Computed values

* ZnTe (F-43m), P on Te's site next to a vacancy of Te, charge +1, Cs symmetry: RPBE at r²SCAN's lattice mean distance from P to 4 Zn neighbours (for the defect's P, 64-site cell, one k-point) 2.317 Å